Compound, Symmetry, Method, Remark, Result
HfCoIrZn, "F-43m, No. 216", r²SCAN, -, density of states at the Fermi level 0.32 per eV per atom
Cs₄In₂S₅, "P-1, No. 2", r2SCAN+rVV10, -, Pugh's ductility index (B/G) 2.59; longitudinal sound velocity vL 2.76 km/s; sound velocity vT (shear mode) 1.39 km/s; Debye velocity 1.56 km/s; Debye temperature θD 143 K; κ_min 0.29 W/(m·K)
RhAuZn₂, "P4/mmm, No. 123", r²SCAN, -, ⟨q_Bader⟩(Rh) -0.50 e; ⟨q_Bader⟩(Au) -0.59 e; ⟨q_Bader⟩(Zn) 0.54 e
ErVF6, Fm-3m, HSE06, 4f moments left out, largest absolute integrated magnetization in any V atomic sphere 1.55 μB
Mn₂PdCuSb₂, "R3m, No. 160", r²SCAN, -, E_form -0.32 eV/atom
La₆Ga₂ON, "Fm-3m, No. 225", r2SCAN+rVV10, -, unscreened intraband plasma energy 3.34 eV; lowest plasmon energy 9.32 eV; plasmonic figure of merit −ε′/ε″ at 633 nm 0.46; solar-weighted absorptance of an optically thick sample 42 %; visible light transmission (VLT) through a 10 nm film 28 %; average interband contribution to Im(ε) in the 800–2500 nm range 27
La₂InSn, "Amm2, No. 38", r²SCAN, -, Vzz(In) -11.1 ×10²¹ V/m²; ηQ(In) 0.78; unsigned quadrupole coupling constant (QCC) of In 207 MHz; max. NQR freq. (In) 32.7 MHz; Vzz(Sn) -9.90 ×10²¹ V/m²; ηQ(Sn) 0.55
BiMg₃₀VO₃₂, "P4/mmm, No. 123", r2SCAN+U, -, Vzz(Bi) -165 ×10²¹ V/m²; ηQ(Bi) 0.00; unsigned quadrupole coupling constant (QCC) of Bi 1681 MHz; max. NQR freq. (Bi) 280 MHz; Vzz(V) 1.54 ×10²¹ V/m²; ηQ(V) 0.00
La₂MgPd₄Al₃, "P-4m2, No. 115", r²SCAN, -, K0 94 GPa
VFe₄Al₃, "P4/mmm, No. 123", r²SCAN, -, max. atomic-sphere spin moment ms 2.10 μB
BaSc₂Pt₉, "R-3m, No. 166", r²SCAN, -, unscreened intraband plasma energy 3.49 eV; smallest principal Drude plasma energy ħω_p 2.54 eV; lowest plasmon energy 21.07 eV; plasmonic figure of merit −ε′/ε″ at 633 nm 0.32; solar-weighted absorptance of an optically thick sample 36 %; visible light transmission (VLT) through a 10 nm film 18 %
RbBaF₆, "Pm-3, No. 200", r²SCAN, -, splitting between the top valence band and the next same-spin band 0.00 eV
C7H8O4, P21/c, r2SCAN+rVV10, -, me*[010] 48 m₀
YMgAlSe₄, "Imma, No. 74", r2SCAN+rVV10, -, ⟨q_Bader⟩(Y) 1.96 e; ⟨q_Bader⟩(Mg) 1.68 e; ⟨q_Bader⟩(Al) 2.23 e; ⟨q_Bader⟩(Se) -1.47 e
CaSc₂Ga₆, "Immm, No. 71", r²SCAN, -, E_form -0.57 eV/atom
KTlCdCl₆, "P312, No. 149", r2SCAN+rVV10, -, nearest-neighbour bond length d(Tl–Cl) 2.61 Å; nearest-neighbour bond length d(Cd–Cl) 2.63 Å; nearest-neighbour bond length d(K–Cl) 3.08 Å